Simulation summary

Compound & Symmetry & Functional & Formation energy [eV/atom] \\
\hline
Zr2AsP & R-3m & r2SCAN+rVV10 & -1.4 \\
CuScTe2 & P63mc & HSE & -1.0 \\
Au1 B1 K4 O3 & P-6m2 & r2SCAN+rVV10 & -1.6 \\
cesium ditungstate & Cmce & r²SCAN & -2.3 \\
F6 Na1 Rb2 Rh1 & Fm-3m & r2SCAN+rVV10 & -2.7 \\
I4 Pb1 Sn1 & P2_1/m & HSE06+D3 & -0.6 \\
SrTh2N2H4 & I4/mmm & r²SCAN & -1.2 \\
MgZnGe & P4/nmm & r²SCAN & -0.1 \\
Ba1 Mn2 Sb2 & I4/mmm & r2SCAN+rVV10 & -0.7 \\
Na1 P5 Si2 & C2/m & r2SCAN+rVV10 & -0.3 \\
RuAsTe & P21/c & r²SCAN & -0.5 \\
Be1 Ge1 O4 Pb1 & Cc & GGA-PBEsol & -1.9 \\